Computed values

Q: What does r²SCAN molecular dynamics give for the recoil ejection of H2O from the surface of HF-modified (5.4 nm⁻²) reconstructed a-Al2O3 surface with OH (1.136 eV recoil of H2O as a whole along the outward surface normal, no covalent bonds to the surface, O 0.96 Å below the highest atom, 1.11 nm² cell, 0 K, single trajectory) (remark: may be off, as the trajectory didn't conserve energy well; a learned potential made the glass)?
A: The kinetic energy of H2O along the surface normal at t = 16.3 fs is 0.88 eV, the kinetic energy of H2O along the surface normal at t = 32.8 fs is 0.68 eV, the kinetic energy of H2O along the surface normal at t = 52.3 fs is 0.55 eV, the kinetic energy of H2O along the surface normal at t = 74.8 fs is 0.44 eV, the kinetic energy of H2O along the surface normal at t = 98.8 fs is 0.35 eV and the kinetic energy of H2O along the surface normal at t = 125.8 fs is 0.29 eV.